Computed values

At the r²SCAN+rVV10 level, a (011)-oriented BaYAgSe3 surface (space group Cmcm, no. 63) (Ag-terminated, with Se beneath) shows a calculated surface band gap of 1.28 eV.